DFT results

With PBEsol ΔSCF on r2SCAN+rVV10 geometries, we obtain for a surface W atom (bonded to 10 W, and to P of the adsorbate; 0.1 Å above the adsorbate-free surface's top heavy atom) beside intact adsorbed PH3 on clean W(110) (coverage 0.88 per nm²) (remark: its lab check passed, but had no case like this; at best metastable, as a reacted form is lower) an EB(W 4f7/2) (EF = 0, calibrated to one experimental line) of 31.02 eV and a W 4f7/2 core-level shift with respect to the substrate line of -0.37 eV.